DFT results

HCN(ads) → CN(ads) + H(ads) on C54-TiSi$_{2}$(131) (Si/Ti termination, a < b < c); harmonic transition-state theory on rev-vdW-DF2 (remark: this method missed its lab check on barriers; the surface itself rearranges); log10(k$_{f}$/s⁻¹) at 200 °C: 7.3; log10(k$_{f}$/s⁻¹) at 300 °C: 8.4; log10(k$_{f}$/s⁻¹) at 400 °C: 9.2
BBB* → B2* + B* on the Al-terminated θ-CuAl$_{2}$(001) surface; harmonic transition-state theory on r²SCAN+rVV10//rev-vdW-DF2 (remark: the same calculation in rev-vdW-DF2 missed its lab check on barriers; the saddle has no imaginary mode on a rigid slab); log10(k$_{f}$/s⁻¹) at 200 °C: 4.2; log10(k$_{f}$/s⁻¹) at 300 °C: 5.8; log10(k$_{f}$/s⁻¹) at 400 °C: 6.8; log10 of the reverse rate constant in s⁻¹ at 300 °C, per site at unit coverages: 8.3
surface reaction CH$_{2}$CHCO* + O* ⟶ CHCHCO* + OH* on the Co(0001) slab; harmonic transition-state theory on optB88-vdW//rev-vdW-DF2 (remark: the same calculation in rev-vdW-DF2 missed its lab check on barriers); common logarithm of the rate constant of the forward reaction in s⁻¹ per site, at 200 °C and unit coverages: 2.2; common logarithm of the rate constant of the forward reaction in s⁻¹ per site, at 300 °C and unit coverages: 4.1; common logarithm of the rate constant of the forward reaction in s⁻¹ per site, at 400 °C and unit coverages: 5.5; log10 of the reverse rate constant in s⁻¹ at 300 °C, per site at unit coverages: 5.3
reaction Co(Me-amd)* → Co(CH3NC(CH3)NCH2)* + H* on Co/Si-terminated CoSi(100), Me-amd: N,N'-dimethylacetamidinate; harmonic transition-state theory on RPBE//rev-vdW-DF2 (remark: the barrier may be too low, as DFT didn't follow the whole path); log10(k$_{f}$/s⁻¹) at 200 °C: 9.4; log10(k$_{f}$/s⁻¹) at 300 °C: 10.2; log10(k$_{f}$/s⁻¹) at 400 °C: 10.8
the reaction SiCl2* → SiCl* + Cl* on Mo(110) precovered with 14.3 Si per nm², 1.12 nm² cell; harmonic transition-state theory on RPBE//rev-vdW-DF2 (remark: the surface itself rearranges; the layer rearranges into a higher form than its reference, and a lower one may exist); log10(k$_{f}$/s⁻¹) at 200 °C: 8.0; log10(k$_{f}$/s⁻¹) at 300 °C: 8.9; log10(k$_{f}$/s⁻¹) at 400 °C: 9.4
CN(ads) → C(ads) + N(ads) over Si-terminated NbSi$_{2}$ (10-12); harmonic transition-state theory on optB88-vdW//rev-vdW-DF2 (remark: the same calculation in rev-vdW-DF2 missed its lab check on barriers; the surface itself rearranges; a much lower path may exist); log10(k$_{f}$/s⁻¹) at 200 °C: -1.0; log10(k$_{f}$/s⁻¹) at 300 °C: 1.4; log10(k$_{f}$/s⁻¹) at 400 °C: 3.2; log10 of the reverse rate constant in s⁻¹ at 300 °C, per site at unit coverages: -4.0
reaction Ru(dmbd)(CO)3* → Ru(dmbd)(CO)2* + CO* on Ru(0001) precovered with 7.5 NH per nm², 1.59 nm² cell, dmbd: 2,3-dimethylbutadiene; harmonic transition-state theory on r²SCAN+rVV10//rev-vdW-DF2 (remark: the same calculation in rev-vdW-DF2 missed its lab check on clean surfaces' barriers; may be too fast, as any rise to the separated fragments isn't counted); log10(k$_{f}$/s⁻¹) at 200 °C: 12.1; log10(k$_{f}$/s⁻¹) at 300 °C: 12.4; log10(k$_{f}$/s⁻¹) at 400 °C: 12.7; log10(reaction probability per collision from the gas) at 300 °C, site blocking by the layer ignored: 0.0
dissociation of adsorbed IrF$_{6}$ into adsorbed IrF$_{5}$ and F on Ir(111); harmonic transition-state theory on r²SCAN+rVV10//rev-vdW-DF2 (remark: the same calculation in rev-vdW-DF2 missed its lab check on barriers); log10(k$_{f}$/s⁻¹) at 200 °C: 10.8; log10(k$_{f}$/s⁻¹) at 300 °C: 11.1; log10(k$_{f}$/s⁻¹) at 400 °C: 11.3; log10 of the reverse rate constant in s⁻¹ at 300 °C, per site at unit coverages: 3.4; log10 of the reactive sticking coefficient at 300 °C: 0.0
the reaction CH3CH2CH3* → CH3CH2CH2* + H* on Al/Sc-terminated Al3Sc(111); harmonic transition-state theory on rev-vdW-DF2 (remark: this method missed its lab check on barriers); log10(k$_{f}$/s⁻¹) at 200 °C: -0.2; log10(k$_{f}$/s⁻¹) at 300 °C: 1.9; log10(k$_{f}$/s⁻¹) at 400 °C: 3.4; log10 of the reverse rate constant in s⁻¹ at 300 °C, per site at unit coverages: 3.1; log10 of the reactive sticking coefficient at 300 °C: -10.1
SiCl$_{2}$F$_{2}$* -> SiCl$_{2}$F* + F* on δ-Ni$_{2}$Si(100) with Ni termination, in the b < a < c setting; harmonic transition-state theory on optB88-vdW//rev-vdW-DF2 (remark: the same calculation in rev-vdW-DF2 missed its lab check on barriers; the path may rise further; only an estimate, as no saddle converged; further bonds break past the saddle); log10(k$_{f}$/s⁻¹) at 200 °C: 10.5; log10(k$_{f}$/s⁻¹) at 300 °C: 10.8; log10(k$_{f}$/s⁻¹) at 400 °C: 11.0; log10 of the reverse rate constant in s⁻¹ at 300 °C, per site at unit coverages: 8.0; log10 of the reactive sticking coefficient at 300 °C: -0.1
reaction cyclo[C(CHC)CHCHCHCH]* → CHCHCHC(CH)CHC* on Rh(111) precovered with 3.0 I per nm², in-plane cell area 1.01 nm²; harmonic transition-state theory on r²SCAN+rVV10//rev-vdW-DF2 (remark: the same calculation in rev-vdW-DF2 missed its lab check on clean surfaces' barriers; the slab's lower magnetic state isn't used); log10(k$_{f}$/s⁻¹) at 200 °C: -0.7; log10(k$_{f}$/s⁻¹) at 300 °C: 1.7; log10(k$_{f}$/s⁻¹) at 400 °C: 3.4; log10 k$_{b}$(300 °C) in s⁻¹, backward reaction: 9.2
*MoO(NH$_{2}$)(OH) + *H → *MoO(NH$_{2}$) + *H$_{2}$O over Mo/N-terminated β-phase Mo$_{2}$N(001); harmonic transition-state theory on optB88-vdW//rev-vdW-DF2 (remark: the same calculation in rev-vdW-DF2 missed its lab check on barriers; the saddle is only one stage's, and another may be higher; a much lower path may exist; DFT didn't follow the whole path); common logarithm of the rate constant of the forward reaction in s⁻¹ per site, at 200 °C and unit coverages: -5.4; common logarithm of the rate constant of the forward reaction in s⁻¹ per site, at 300 °C and unit coverages: -2.2; common logarithm of the rate constant of the forward reaction in s⁻¹ per site, at 400 °C and unit coverages: 0.0; log10 of the reverse rate constant in s⁻¹ at 300 °C, per site at unit coverages: 3.8
decomposition of adsorbed CF$_{3}$C(O)$_{2}$CHC(CF$_{3}$)O to adsorbed CHC(CF$_{3}$)O and adsorbed CF$_{3}$C(O)O on the Cu(111) surface; harmonic transition-state theory on RPBE//rev-vdW-DF2; log10(k$_{f}$/s⁻¹) at 200 °C: 7.0; log10(k$_{f}$/s⁻¹) at 300 °C: 8.1; log10(k$_{f}$/s⁻¹) at 400 °C: 8.9; log10 of the reverse rate constant in s⁻¹ at 300 °C, per site at unit coverages: -3.4
SiCl$_{3}$OCH$_{3}$(a) → SiCl$_{2}$OCH$_{3}$(a) + Cl(a) on the Si-terminated (10-12) face of TaSi$_{2}$; harmonic transition-state theory on rev-vdW-DF2 (remark: this method missed its lab check on barriers); log10(k$_{f}$/s⁻¹) at 200 °C: 6.5; log10(k$_{f}$/s⁻¹) at 300 °C: 7.6; log10(k$_{f}$/s⁻¹) at 400 °C: 8.3; log10 of the reverse rate constant in s⁻¹ at 300 °C, per site at unit coverages: -3.4; log10 of the reactive sticking coefficient at 300 °C: -5.3
*AlH(CH$_{3}$)$_{2}$ + *RhCl(CO)$_{2}$ → *AlH(CH$_{3}$)$_{2}$Cl + *Rh(CO)$_{2}$ on the mixed Al/Rh-terminated RhAl(110) surface; harmonic transition-state theory on r²SCAN+rVV10//rev-vdW-DF2 (remark: the same calculation in rev-vdW-DF2 missed its lab check on barriers; a bond is so stretched that an adsorbate may be little more than its pieces; the barrier may be far too high, as the path may not begin at the reactant's lowest pose); common logarithm of the rate constant of the forward reaction in s⁻¹ per site, at 200 °C and unit coverages: 8.5; common logarithm of the rate constant of the forward reaction in s⁻¹ per site, at 300 °C and unit coverages: 9.3; common logarithm of the rate constant of the forward reaction in s⁻¹ per site, at 400 °C and unit coverages: 9.9; log10 of the reverse rate constant in s⁻¹ at 300 °C, per site at unit coverages: 2.6
SiCl$_{3}$OCH(CH$_{2}$N(CH$_{3}$)$_{2}$)(CH$_{3}$)* → dmap* + SiCl$_{3}$* on Si-terminated NiSi$_{2}$(111), dmap: 1-dimethylamino-2-propoxide; harmonic transition-state theory on r²SCAN+rVV10//rev-vdW-DF2 (remark: the same calculation in rev-vdW-DF2 missed its lab check on barriers; a lower path, on which other bonds change too, may exist; only an estimate, as no saddle converged); log10(k$_{f}$/s⁻¹) at 200 °C: -6.1; log10(k$_{f}$/s⁻¹) at 300 °C: -2.8; log10(k$_{f}$/s⁻¹) at 400 °C: -0.6; log10 of the reverse rate constant in s⁻¹ at 300 °C, per site at unit coverages: -10.0; log10 of the reactive sticking coefficient at 300 °C: -11.1